schuetteite (basic mercury(II) sulfate) (P31)
functional: r2SCAN meta-GGA
electron density of states mass: 0.39 m_e
effective density of conduction states at 300 K: 6e+18 per cm³
distance to the next conduction band: 1.40 eV
hole mass: 2.9 m_e
hole density of states mass: 5.7 m_e
effective density of valence states at 300 K: 3.4e+20 per cm³

Tl2Ba2O5 (Pnma)
functional: r2SCAN meta-GGA
electron density of states mass: 1.8 m_e
effective density of conduction states at 300 K: 6.1e+19 per cm³
distance to the next conduction band: 0.13 eV
hole mass: 0.64 m_e
hole density of states mass: 0.65 m_e
effective density of valence states at 300 K: 1.3e+19 per cm³

Rb3CeDy2S6 (C2/m)
functional: r²SCAN+rVV10
electron density of states mass: 1.3 m_e
effective density of conduction states at 300 K: 3.7e+19 per cm³
distance to the next conduction band of its spin: 0.01 eV
hole density of states mass: 22 m_e
effective density of valence states at 300 K: 2.6e+21 per cm³
distance to the next valence band of its spin: 1.96 eV

Cs4US4 (I-42m)
functional: r²SCAN+rVV10
electron density of states mass: 16 m_e
effective density of conduction states at 300 K: 1.6e+21 per cm³
distance to the next conduction band of its spin: 0.11 eV
distance to the conduction bottom of the other spin: 0.86 eV
hole mass: 29 m_e
hole density of states mass: 13 m_e